an O vacancy with added S near the interface of amorphous HfO2 on amorphous In2O3, 6.5 Å into the amorphous In2O3 from interface 1; HISS (remark: one site in one model; a lower structure may be missing; not checked against measurements); ΔEr of passivation with orthorhombic S₈ as source (ΔEr < 0 exothermic), EF = midgap of a-In₂O₃ 0.14 eV; reaction energy of defect + H₂S → passivated defect + H₂ (negative if exothermic), Fermi level at mid-gap of amorphous In₂O₃ 0.64 eV
Si dangling bond backed by N_2O, with added S, in the interface region of Si₄O₅N₂ on a Si(001) substrate, 4.1 Å from interface 1 on the amorphous Si₄O₅N₂ side; HSE06 hybrid DFT (remark: one site in one model; the site was built around H, so may be tight; a lower structure may be missing; the passivant also bonds to other atoms; not checked against measurements); passivation reaction energy (negative if exothermic) exchanging atoms with orthorhombic S8 (Fermi level at mid-gap of Si) 0.35 eV; H₂S-based passivation reaction energy with H₂ by-product (negative if exothermic), Fermi energy at mid-gap of silicon 0.78 eV